DFT results

Formula	System	Theory	Remark	Activation barrier (from the adsorbed state) [eV]	Transition-state energy (relative to the separated reactants) [eV]	Reverse barrier (from the adsorbed products) [eV]	Overall barrier (largest rise from any state to a later one, desorption included) [eV]
(101)-oriented alpha-cristobalite SiO$_{2}$ with a silanol number of 4.9 OH/nm2 (all single silanols)	reaction O-H* + Ta(OMe)5 → O-Ta(OMe)4* + MeOH (first ligand exchange), simulation box cross-sectional area: 1.63 nm2	r²SCAN+rVV10	this method missed its lab check on barriers	0.02	-1.46	0.50	1.07